crystal  case  method  remark  result
thermal ALD of RhAl on Al/Rh-terminated RhAl(110) from Rh(C2H4)2Cp, then Al(N(CH3)2)3, then H2  doses: 10 Pa for 2 s then 100 Pa for 10 s then 100 Pa for 10 s, with 5 s purges  a mean-field microkinetic model on optB88-vdW//rev-vdW-DF2 (worse than guessing on published processes)  this model missed its lab check; the model has no sink for the precursor's carbon, so any that stays limits growth; no growth of RhAl, with solid AlN favoured; that may be false, as this functional puts deposition too far uphill; not yet steady  net per-cycle Al growth at 100 °C 0.021 atoms/nm²; net per-cycle Rh growth at 100 °C 0.021 atoms/nm²
thermal ALD of RuAl on Al-terminated RuAl(100) from RuCp2, then Al(N(CH3)2)3, then H2  doses: 10 Pa for 2 s then 100 Pa for 10 s then 100 Pa for 10 s, with 5 s purges  a mean-field microkinetic model on optB88-vdW//rev-vdW-DF2 (worse than guessing on published processes)  this model missed its lab check; the model has no sink for the precursor's carbon, so any that stays limits growth; no growth of RuAl, with solid AlN favoured; that may be false, as this functional puts deposition too far uphill; not yet steady  net per-cycle Al growth at 200 °C 0.044 atoms/nm²; net per-cycle Ru growth at 200 °C 0.00 atoms/nm²
thermal ALD of CuAl2 on Al-terminated θ-CuAl2(001) from [CuI]3, then Al(N(CH3)2)3, then H2  doses: 10 Pa for 2 s then 100 Pa for 10 s then 100 Pa for 10 s, with 5 s purges  a mean-field microkinetic model on RPBE//rev-vdW-DF2 (worse than guessing on published processes)  this model missed its lab check; growth from the precursor alone may be false; saturation is unsure, as dense layers rebuild the surface; self-limited growth, off the film's composition; the amount may depend on the film's assumed reach  net per-cycle Al growth at 100 °C 2.3 atoms/nm²; net per-cycle Cu growth at 100 °C 12 atoms/nm²
thermal ALD of TiAl on Al-terminated γ-TiAl(110) from Ti(N(CH3)2)3Cp, then AlI3, then H2  doses: 10 Pa for 2 s then 100 Pa for 10 s then 100 Pa for 10 s, with 5 s purges  a mean-field microkinetic model on r2SCAN+rVV10//rev-vdW-DF2 (worse than guessing on published processes)  this model missed its lab check; the model has no sink for the precursor's carbon, so any that stays limits growth; saturation is unsure, as dense layers rebuild the surface; the slab's lower magnetic state isn't used; etching, with solid TiC favoured; that may be false, as this functional puts deposition too far uphill; not yet steady  net per-cycle Al growth at 400 °C -0.50 atoms/nm²; net per-cycle Ti growth at 400 °C -0.50 atoms/nm²
thermal ALD of IrAl on Al/Ir-terminated IrAl(110) from Ir(EtCp)(cod), then Al(CH3)3, then H2  doses: 10 Pa for 2 s then 100 Pa for 10 s then 100 Pa for 10 s, with 5 s purges, cod: 1,5-cyclooctadiene  a mean-field microkinetic model on optB88-vdW//rev-vdW-DF2 (worse than guessing on published processes)  this model missed its lab check; the model has no sink for the precursor's carbon, so any that stays limits growth; no growth of IrAl, with solid C favoured; that may be false, as this functional puts deposition too far uphill; not yet steady  net per-cycle Al growth at 200 °C 0.00 atoms/nm²; net per-cycle Ir growth at 200 °C 0.00 atoms/nm²
thermal ALD of CoAl on Al/Co-terminated CoAl(110) using Co(CH₂CHCH₂)(CO)₃, AlCl₃ and H₂ in sequence  doses: 10 Pa for 2 s then 100 Pa for 10 s then 100 Pa for 10 s, with 5 s purges  a mean-field microkinetic model on RPBE//rev-vdW-DF2 (worse than guessing on published processes)  this model missed its lab check; growth from the precursor alone may be false; the model has no sink for the precursor's carbon, so any that stays limits growth; no growth of CoAl; that may be false, as this functional puts deposition too far uphill  net per-cycle Al growth at 100 °C 0.00 atoms/nm²; net per-cycle Co growth at 100 °C 0.00 atoms/nm²; net per-cycle Al growth at 200 °C 0.00 atoms/nm²; net per-cycle Co growth at 200 °C 0.00 atoms/nm²; net per-cycle Al growth at 300 °C 0.00 atoms/nm²; net per-cycle Co growth at 300 °C 0.00 atoms/nm²
thermal ALD of Al3Sc on Al/Sc-terminated Al3Sc(111) from ScCp2Cl, then AlH3(N(CH3)3)  doses: 10 Pa for 2 s then 100 Pa for 10 s, with 5 s purges  a mean-field microkinetic model on r2SCAN+rVV10//rev-vdW-DF2 (worse than guessing on published processes)  this model missed its lab check; the model has no sink for the precursor's carbon, so any that stays limits growth; some by-products' volatility is assumed; saturation is unsure, as dense layers rebuild the surface; the cycles deposit an excess of the co-reactant's metal, with solid Al4C3 favoured; the co-reactant alone keeps depositing its own metal  net per-cycle Al growth at 200 °C 4.2e+06 atoms/nm²; net per-cycle Sc growth at 200 °C 0.00 atoms/nm²; net per-cycle Al growth at 300 °C 1.2e+07 atoms/nm²; net per-cycle Sc growth at 300 °C 0.00 atoms/nm²
thermal ALD of NiAl on Al/Ni-terminated NiAl(110) from Ni(tmeda)Cl2, then AlH(CH3)2  doses: 10 Pa for 2 s then 100 Pa for 10 s, with 5 s purges, tmeda: tetramethylethylenediamine  a mean-field microkinetic model on rev-vdW-DF2 (worse than guessing on published processes)  this model missed its lab check; the model has no sink for the precursor's carbon, so any that stays limits growth; saturation is unsure, as dense layers rebuild the surface; the cycles deposit an excess of the co-reactant's metal, with solid AlN favoured; the co-reactant alone keeps depositing its own metal  net per-cycle Al growth at 300 °C 18 atoms/nm²; net per-cycle Ni growth at 300 °C 0.012 atoms/nm²
thermal ALD cycle TaF₅ → Al(N(CH₃)₂)3 → H₂ for Al₃Ta on the Al-terminated (110) face of Al₃Ta  doses: 10 Pa for 2 s then 100 Pa for 10 s then 100 Pa for 10 s, with 5 s purges  a mean-field microkinetic model on RPBE//rev-vdW-DF2 (worse than guessing on published processes)  this model missed its lab check; saturation is unsure, as dense layers rebuild the surface; growth, off the film's composition; the amount may depend on the film's assumed reach; the co-reactant alone keeps depositing its own metal  net per-cycle Al growth at 400 °C 1.2 atoms/nm²; net per-cycle Ta growth at 400 °C 3.0 atoms/nm²
thermal ALD of Al₃Ti on Al-terminated Al₃Ti(110) using TiF₄ followed by AlH₃(N(CH₃)₃)  doses: 10 Pa for 2 s then 100 Pa for 10 s, with 5 s purges  a mean-field microkinetic model on optB88-vdW//rev-vdW-DF2 (worse than guessing on published processes)  this model missed its lab check; some by-products' volatility is assumed; saturation is unsure, as dense layers rebuild the surface; the cycles deposit an excess of the co-reactant's metal, off the film's composition, with solid AlN favoured; the amount may depend on the film's assumed reach; the co-reactant alone keeps depositing its own metal; the outcome rests on a by-product's vapour pressure, which is very unsure  net per-cycle Al growth at 400 °C 33000 atoms/nm²; net per-cycle Ti growth at 400 °C 3.8 atoms/nm²